DFT results

r²SCAN gives GeIrMnMo (space group F-43m) (+2% uniaxial strain along [001], other dimensions held) (remark: doubtful) a calculated VBM–CBM gap of 0.00 eV.
HSE06 predicts that AuCs3K2Sb2 (space group R-3m) has a calculated VBM–CBM gap of 1.57 eV.
HSE06 gives Cd2Se3Te2Zn3 (space group R3m) (at 1.5 GPa) a calculated VBM–CBM gap of 0.90 eV.
HSE06 gives AgAu4Eu2Sn3 (space group P-4m2) a calculated VBM–CBM gap of 0.00 eV.
HSE06 predicts that BrCl2IPdRb2 (space group Amm2) has a calculated VBM–CBM gap of 2.37 eV.
HSE03+SOC gives Hf4Ru3Zn (space group P4/mmm) (on the lattice of Hf4Fe3Zn) a calculated VBM–CBM gap of 0.00 eV.
RS-DDH gives GaO7ScZn4 (space group P63/mmc) a calculated VBM–CBM gap of 3.71 eV.
HSE06 gives FeB-type hafnium monosilicide a calculated VBM–CBM gap of 0.00 eV.
r²SCAN predicts that In2O6PbSn (space group R-3) has a calculated VBM–CBM gap of 2.31 eV.
HSE06 gives C10H10Br2N2Pd (space group C2/m) (-3% biaxial strain in the (100) plane, other dimensions held) a calculated VBM–CBM gap of 3.38 eV.
OFR2 gives Sc3Sn (space group Pm-3m) (on the lattice of Ti3Sn) a calculated VBM–CBM gap of 0.00 eV.
PBEsol gives In2O2Te (space group I4/mmm) (on the lattice of Bi2O2Te) a calculated VBM–CBM gap of 0.00 eV.
HLE17 gives Cl6CsIrNi (space group P312) a calculated VBM–CBM gap of 1.48 eV.
PBEsol predicts that Au2AgSn4 (space group R-3m) (at 4.5 GPa) has a calculated VBM–CBM gap of 0.00 eV.
PBEsol predicts that Ca2HfO6Ti (space group I4/m) (+1.6% uniaxial strain along [100]) has a calculated VBM–CBM gap of 2.87 eV.
HSE03 gives Se10Sn2TiZr2 (space group P3m1) a calculated VBM–CBM gap of 0.62 eV.